Calculated properties

At the r2SCAN level, Ga(Si) (next to 4 Si) in SiGe (space group P-3m1, #164) (under -1.2% of biaxial strain in the (0001) plane, 25% Ga) shows a calculated gap between filled and empty levels of 0.000 eV.